Computed values

According to r2SCAN on r2SCAN+rVV10 geometries, a surface Al atom (bonded to 4 O; 2.4 Å below the adsorbate-free surface's top heavy atom) beside intact adsorbed ZnEt2 on bare, unpassivated amorphous Al$_{2}$O$_{3}$ (coverage 0.90 per nm²) (remark: one small patch, and a learned potential made the glass; at best metastable, as a reacted form is lower; a bond of the surface opens) has a Bader charge on Al in the ground state of 2.48 e and a Bader charge on Al in the core-hole state, including the charge of the hole of 2.93 e.
At the r2SCAN level, Cu on Al's site in zinc-blende AlAs in F-43m (charge -2, atom: Al with 4 As at 2.41 to 2.48 Å, 4.0 Å from the defect) shows a ground-state Bader charge of Al of 2.00 e and a Bader charge difference Δq of Al (defective minus pristine crystal) of -0.02 e.